Simulation summary

Crystal  Theory  Remark  Log10 of an upper bound on the high-pressure rate constant in s⁻¹ (200 °C)  Log10 of an upper bound on the high-pressure rate constant in s⁻¹ (300 °C)  Log10 of an upper bound on the high-pressure rate constant in s⁻¹ (400 °C)
the gas-phase reaction RhI → Rh + I  a collision-limit estimate on PBE0-D3(BJ)  not checked against measurements; spin-orbit coupling is treated only roughly; a ground state's spin is unsure  -17.0  -11.5  -7.6